First-principles data

InCl2(AsH3) → InCl(AsH3) + Cl (gas phase) / ωB97M-V//ωB97X-D3(BJ) (remark: not checked against measurements) / bond dissociation energy at 0 K: 2.08 eV
the gas-phase dissociation WHF2 → WHF + F / CCSD(T)//ωB97X-D3(BJ) (remark: not checked against measurements; a ground state's spin is unsure) / bond dissociation energy at 0 K: 5.85 eV
RhI3 → RhI2 + I (gas phase) / ωB97M-V//ωB97X-D3(BJ) (remark: not checked against measurements; includes a large, rough spin-orbit shift; a ground state's spin is unsure) / bond dissociation energy at 0 K: 1.40 eV
gas-phase dissociation ZnCl2(NHMe2) → ZnCl(NHMe2) + Cl / PBE0-D3(BJ)//ωB97X-D3(BJ) (remark: not checked against measurements) / bond dissociation energy at 0 K: 4.62 eV